Simulation summary

## Ag-Cu-Sn compound AgCu₂Sn [P6̄m2, hexagonal], In atom occupying a Sn lattice site (InSn), 1-in-8 replacement
DFT (PBEsol) results
density of states within about 0.4 eV of the Fermi level: 0.400 states/eV per atom

## Sn₄S₃Se₂Te₃ [Pm, monoclinic]
r2SCAN meta-GGA results
density of states within about 0.4 eV of the Fermi level: 0.221 states/eV per atom

## HfPtSi2 [Pmn21], neutral Pt vacancy, 32-atom cell
DFT (PBEsol) results
density of states within about 0.4 eV of the Fermi level: 0.352 states/eV per atom

## Ti-W-Al compound Ti₃W₂Al₁₁ [P4mm, tetragonal]
rSCAN results
density of states within about 0.4 eV of the Fermi level: 0.362 states/eV per atom

## ordered Sn₀.₅Ge₀.₅Se₂ [P3̄m1, trigonal], In atom occupying a Sn lattice site (InSn), 1-in-4 replacement
PBE+D3(BJ) results
remark: doubtful
density of states within about 0.4 eV of the Fermi level: 0.368 states/eV per atom

## Ti2CN [C2/m], O substituting for N, 25% O
DFT (PBEsol) results
density of states within about 0.4 eV of the Fermi level: 0.353 states/eV per atom

## barium zirconium ruthenium oxide Ba₂ZrRuO₆ [Fm3̄m, cubic]
LAK results
density of states within about 0.4 eV of the Fermi level: 0.237 states/eV per atom
spin polarisation near the Fermi level: -99.85 %
largest spin moment on one atom: 1.489 μB

## pyrite-type nickel disulfide [Pa3̄, cubic]
WC results
density of states within about 0.4 eV of the Fermi level: 0.728 states/eV per atom

## Cu-Ga-Sn compound Cu₆GaSn [P6̄m2, hexagonal], Zn atom occupying a Ga lattice site (ZnGa), 1-in-6 replacement
DFT (PBEsol) results
density of states within about 0.4 eV of the Fermi level: 0.281 states/eV per atom

## ZrGa2-type TiAl₂
BLYP results
density of states within about 0.4 eV of the Fermi level: 0.479 states/eV per atom

## delta-molybdenum mononitride [P6₃mc, hexagonal], neutral Mo monovacancy (VMo) (site 1 of 2), 32 atoms per supercell
vdW-DF-C09 results
density of states within about 0.4 eV of the Fermi level: 0.437 states/eV per atom

## CuBiOTe [P4/nmm], neutral Te vacancy, 32-atom cell
PW91 results
density of states within about 0.4 eV of the Fermi level: 0.127 states/eV per atom

## B1 scandium nitride
DFT (PBE) results
density of states within about 0.4 eV of the Fermi level: 0.033 states/eV per atom

## tantalum tungsten nitride TaW₇N₈ [Pm, monoclinic]
DFT (PBEsol) results
density of states within about 0.4 eV of the Fermi level: 0.472 states/eV per atom

## Sc₂CO [R3̄m, rhombohedral]
SCAN results
density of states within about 0.4 eV of the Fermi level: 0.077 states/eV per atom

## IrCo2Ni [P3m1], Li substituting for Ni, 25% Li
DFT (PBE) results
density of states within about 0.4 eV of the Fermi level: 1.123 states/eV per atom
spin polarisation near the Fermi level: -27.99 %
net spin moment of the cell: 15.58 μB
largest spin moment on one atom: 1.719 μB

## TaVN2 [P-6]
RPBE results
density of states within about 0.4 eV of the Fermi level: 0.249 states/eV per atom

## In₂NP [P3m1, trigonal], neutral Li interstitial (Liᵢ), 36 atoms per supercell
DFT-LDA results
density of states within about 0.4 eV of the Fermi level: 0.094 states/eV per atom

## Ta₂WCN₂ [Amm2, orthorhombic]
revPBE results
remark: doubtful
density of states within about 0.4 eV of the Fermi level: 0.140 states/eV per atom

## yttrium hexaboride [Pm3̄m, cubic]
DFT (PBE) results
density of states within about 0.4 eV of the Fermi level: 0.123 states/eV per atom

## titanium tantalum carbide TiTaC₂ [P2/m, monoclinic]
DFT (PBEsol) results
density of states within about 0.4 eV of the Fermi level: 0.285 states/eV per atom

## VCo2Sn [Fm-3m], Ta substituting for V, 1 in 8
PW91 results
remark: doubtful
density of states within about 0.4 eV of the Fermi level: 0.833 states/eV per atom
spin polarisation near the Fermi level: 50.07 %

## cobalt nickel silicide Co₂NiSi₆ [P3̄m1, trigonal], Zn atom occupying a Ni lattice site (ZnNi), 1-in-4 replacement
DFT (PBE) results
remark: doubtful
density of states within about 0.4 eV of the Fermi level: 0.214 states/eV per atom

## strontium titanium niobium oxide Sr₂TiNbO₆ [I4/m, tetragonal], Ca atom occupying a Sr lattice site (CaSr), 1-in-6 replacement
AM05 results
density of states within about 0.4 eV of the Fermi level: 0.212 states/eV per atom